Computed values

ZrSi2O6 (C2/c), (100) surface, ending in 2 O over Si and O
functional: r2SCAN meta-GGA
E$_{surf}$: 1.03 J m⁻²

Ta$_2$RuPtSn$_2$ (No. 122)
functional: r²SCAN with HSE06 band edges
p-type pinning level above the valence band edge: 0.50 eV
E$_C$ − E$_F$ at the n-type dopability limit: 0.30 eV

Mg$_2$AsN$_3$ (No. 36), (110) facet, outermost layer N, subsurface MgAsN, from the bulk band edges
functional: HSE06 hybrid DFT
ionization potential (IP): 6.43 eV

Co$_2$FeGa$_{0.5}$Si$_{0.5}$ (No. 225), disordered solid solution
functional: r2SCAN meta-GGA
site-averaged size of the atomic-sphere spin moment on cobalt: 1.41 Bohr magnetons
site-averaged size of the atomic-sphere spin moment on iron: 3.01 Bohr magnetons

pentahydroborite (CaB$_2$O(OH)$_6$·2H$_2$O), (001) facet, outermost layer H, subsurface H, O (out of OH), H, H (out of OH) and O, from the bulk band edges
functional: r²SCAN+rVV10
ionization potential (IP): 6.54 eV

RuIn$_3$ (No. 136), (100) facet, outermost layer 2 In, subsurface RuIn$_2$, from the bulk band edges
functional: r2SCAN meta-GGA
E$_{vac}$ − E$_{CBM}$: 4.11 eV

Zr$_5$Pb$_3$Se (No. 193), (10$\bar{1}$0) facet, outermost layer Zr, subsurface Zr and Pb
functional: r2SCAN meta-GGA
work function Φ: 3.67 eV

hexagonal barium metatitanate (No. 194), (10$\bar{1}$2) facet, outermost layer 2 O, subsurface half a plane of Ba$_4$O$_4$, Ti and O
functional: r2SCAN meta-GGA
energy of occupied surface states above the valence band maximum: 0.21 eV
tensile surface stress τ averaged over in-plane directions: -0.3 N/m

zircon-type lutetium vanadate, O vacancy defect
functional: DD-RSH-CAM
remark: further charges may be stable
ε(+1/0) − E$_v$: 4.61 eV
E$_c$ − ε(+1/0): 1.38 eV

Cd$_{0.938}$Fe$_{0.062}$Se (No. 186), disordered solid solution
functional: r²SCAN+rVV10
average Cd–Se nearest-neighbor distance: 2.64 Å
average Fe–Se nearest-neighbor distance: 2.47 Å

Zr$_2$Ti$_2$N$_3$ (No. 12), (100) facet, outermost layer N, subsurface Zr
functional: r2SCAN meta-GGA
work function Φ: 4.98 eV

K$_3$B$_6$O$_{10}$Br (No. 160), Br antisite on the O site, Wyckoff 9b, (x, y, z) = (0.22, 0.78, 0.49)
functional: r²SCAN with HSE06 band edges
ε(+1/-1) − E$_v$: 4.15 eV
E$_c$ − ε(+1/-1): 2.50 eV